Calculated properties

| Formula | Symmetry | System | Functional | Remark | Result |
|---|---|---|---|---|---|
| reaction MoO2Br2* + H* → MoO2Br* + HBr* on Si-terminated Mo5Si3(110) | - | - | rev-vdW-DF2 | this method missed its lab check; a much lower path may exist | ΔE‡ from the separately adsorbed reactants 2.12 eV |
| originally bare monoclinic HfO2(-111) on which O has been replaced by 2 F at 0.8 per nm² | - | recoil ejection of F from the surface, kick along the outward normal to the F atom, which has 3 F-Hf bonds to the surface and is outermost, 1.31 nm² cell at 0 K, one trajectory after a recoil of 7.889 eV | r2SCAN molecular dynamics | - | F height change z(6.15 fs) − z(0) 0.54 Å; F height change z(12.93 fs) − z(0) 1.07 Å; F height change z(19.24 fs) − z(0) 1.52 Å; F height change z(27.68 fs) − z(0) 2.05 Å; F height change z(37.01 fs) − z(0) 2.58 Å; F height change z(45.41 fs) − z(0) 3.02 Å |
| gas-phase reaction Cu(OAc) → Cu + OAc | - | - | CCSD(T)//PBE0-D3(BJ) | not checked against measurements; the program warned about an electronic state | bond dissociation enthalpy (BDE) at 298 K 358.5 kJ mol⁻¹ |
| clean Rh(111) | - | intact adsorbed Ti(OMe)4, coverage 1.01 per nm² | r2SCAN on r2SCAN+rVV10 geometries | - | work function after adsorption 4.14 eV |
| β-Ga2O3 | C2/m | Mg on Ga's site next to a vacancy of Ga, on the Ga site with 4 O neighbours at a mean 1.84 Å and the Ga site with 6 O neighbours at a mean 2.00 Å, net spin 2 μB at charge -2 and 1 μB at charge -3, in a metastable form at charge -3 | DD-r2SCAN + one-dimensional multiphonon theory with HSE06 coupling | the pair isn't bound at some charges; its two charges lie on unlike sites; such values missed their lab check badly, and real capture can be far faster | electron trapping cross-section at 300 K, direct multiphonon mechanism, trap charge -2 before capture 5.3e-20 cm² |
| the first transition state in the aqueous cleavage of the Si-Si bond of Si(OH)3-SiF3 (a cluster model of silicon) by HF2⁻ | - | 3 further explicit waters, etchant at 1 mol/L, associative path; at this point: Si-F forms | B3LYP-D4/C-PCM | - | internuclear distance of the scissile Si–Si bond to the leaving group 2.347 Å; imaginary frequency (absolute value) 154 cm^-1; d(Si–F) of the forming bond 2.324 Å; angle between the forming bond and the leaving-group bond 175 deg |
| gallium nitride (GaN) | - | vacancy–scandium complex (Va_{N}–Sc_{Ga}), charge +2, spin 1/2, about Cs symmetry, nucleus: Ga with 4 N at 1.92 to 2.00 Å, 6.04 Å from the atom with the most spin, mean of 2 alike | DD-PBE0 on HSE06 geometries | rough, as it's sensitive to the k-mesh; the isotropic part lacks core polarization | isotropic hf interaction constant a of ⁶⁹Ga 14.3 MHz; anisotropic part (A∥ − a_iso)/2 of the ⁶⁹Ga hyperfine interaction 1.47 MHz |
| F-terminated amorphous SiO2 (4.1 F nm⁻²) | - | N atom (bonded to 3 C, and to Si of the surface) of intact adsorbed NMe3, coverage 0.69 per nm² | HSE06 ΔSCF on r2SCAN+rVV10 geometries | not checked against measurements; one small patch, and a learned potential made the glass; the surface is metastable, as it has a lower form | core-level N 1s binding-energy shift (relative to N bonded to 3 C in gaseous NMe3) 2.04 eV |
| clean Au(111) | - | Mo atom (in ClMoO2; bonded to 2 O and Cl, and to 3 Au of the surface) of the adsorbed product of the step MoO2Cl2 → MoO2Cl* + Cl*, coverage 0.86 per nm² | r2SCAN+rVV10 | the real surface's full reconstruction is left out; the product may have lower forms | d(Mo–O) 1.69 Å; d(Mo–Cl) 2.26 Å; distance from Mo to the nearest surface Au atom 2.74 Å; longest Mo–Au(surf) bond length 2.96 Å; Δz above the uppermost heavy atom of the adsorbate-free surface 2.4 Å |
| In-Ga-Zn oxide (amorphous, 1:2:1 metal atomic ratio) | - | O atom (bonded to 3 Ga; 3.22 Å from the defect) at interstitial H (charge -1; as H on metal; nearest metals Ga at 1.6 Å, Ga at 2.7 Å, Ga at 2.9 Å, Zn at 3.2 Å and Zn at 3.4 Å) | HSE06 on r2SCAN geometries | such values missed their lab check; a learned potential made the glass; usually not the lowest form at this charge | nuclear quadrupole coupling constant C_Q of ¹⁷O 6.03 MHz |
| regular C–C bond with 2 extra H near the interface of SiO2 on both polar faces of 4H-SiC (model 4) | - | 1.1 Å into the 4H-SiC from interface 1, the Si face, (0001), of 4H-SiC against SiO2 | DFT-HSE06 | one site in one model; not checked against measurements | −ΔE for the capture of 2 free H atoms, with q = -1 before and after capture 4.38 eV |
| polar orthorhombic (Pca21) HfO2 with La on 6.25% of the cation sites and compensating vacancies on 1.56% of the O sites | - | (111) film at +2% biaxial strain, one quasi-random Hf30La2O63 cell, lowest unconstrained path found for polarization reversal in 32 formula units | r2SCAN+rVV10 | - | volume per cation site at the transition state 34.30 Å³; calculated band gap (at the transition state) 3.94 eV |